Calculated properties

At the HSE06+D3(BJ) level, hexagonal WReS4 (P-6m2) (remark: doubtful: the run may have ended in a false, metastable or unconverged electronic or spin state) shows a lowest zone-center optical phonon frequency (negative if imaginary) of 36.12 1/cm.
According to PET-OMat-S (machine-learned potential), tetragonal Y2Zr2GeSi (P4mm) has a lowest zone-center optical phonon frequency (negative if imaginary) of 104.8 1/cm.